{"formula": "tetragonal LaCuRhGe2", "sg": "I-4m2", "case": "(100)-oriented surface, 6.3 Å slab", "xc": "DFT-PBEsol", "surface energy per unit area [J m⁻²]": 1.38}
{"formula": "orthorhombic Cu2GeSSe2", "sg": "Cmc21", "case": "(100)-oriented surface, 11.5 Å slab", "xc": "hybrid DFT (HSE06)", "surface energy per unit area [J m⁻²]": 0.13}
{"formula": "tetragonal Rh2NiGa3", "sg": "P4/mmm", "case": "(110)-oriented surface, 8.5 Å slab", "xc": "DFT (r2SCAN)", "surface energy per unit area [J m⁻²]": 1.22}
{"formula": "tetragonal Cu2PSe4", "sg": "I-42m", "case": "(101)-oriented surface, 9.7 Å slab", "xc": "MS-B86bl", "remark": "doubtful: it includes the strain energy of another functional's geometry", "surface energy per unit area [J m⁻²]": 0.12}
{"formula": "tetragonal TiNb2CN2", "sg": "I4/mmm", "case": "(110)-oriented surface, 6.5 Å slab", "xc": "DFT (r2SCAN)", "surface energy per unit area [J m⁻²]": 1.64}
{"formula": "BaScAuSe3", "sg": "P21/m", "case": "(010) surface, 6.1 Å film", "xc": "DFT-PBEsol", "surface energy per unit area [J m⁻²]": 0.65}
{"formula": "trigonal Hf2VN3", "sg": "P-3m1", "case": "(10-10)-oriented surface, 10.8 Å slab", "xc": "hybrid DFT (HSE06)", "remark": "doubtful: it includes the strain energy of another functional's geometry", "surface energy per unit area [J m⁻²]": 2.31}
{"formula": "trigonal Pt7Au2", "sg": "P-31m", "case": "(0001)-oriented surface, 6.9 Å slab", "xc": "vdW-DF-C09", "remark": "doubtful: it includes the strain energy of another functional's geometry", "surface energy per unit area [J m⁻²]": 2.29}
{"formula": "orthorhombic V9Cu", "sg": "Cmmm", "case": "(010)-oriented surface, 5.9 Å slab", "xc": "hybrid DFT (HSE06)", "remark": "doubtful: it includes the strain energy of another functional's geometry", "surface energy per unit area [J m⁻²]": 2.64}
{"formula": "tetragonal TaCo2Al5", "sg": "I4/mmm", "case": "(100)-oriented surface, 3.9 Å slab", "xc": "r2SCAN+rVV10", "surface energy per unit area [J m⁻²]": 2.40}
{"formula": "tetragonal CaLa4Te5", "sg": "I4/mmm", "case": "(100)-oriented surface, 9.0 Å slab", "xc": "DFT-PBEsol", "surface energy per unit area [J m⁻²]": 0.79}
{"formula": "cubic LiI (lithium iodide)", "sg": "Fm-3m", "case": "(110)-oriented surface, 6.3 Å slab", "xc": "DFT-PBEsol", "surface energy per unit area [J m⁻²]": 0.27}